Computed values

compound, system, functional, remark, ⁶⁹Ga quadrupolar coupling constant CQ [MHz], Voronoi spin population of the atom [electrons]
GaN, "gallium antisite on the nitrogen site, charge +3, spin 1/2, about Cs symmetry, nucleus: Ga with 3 N at 1.88 to 1.93 Å and 1 Ga at 2.38 Å, 2.38 Å from the atom with the most spin", r2SCAN on HSE06 geometries, this charge is never the stable one, 51.7, 0.106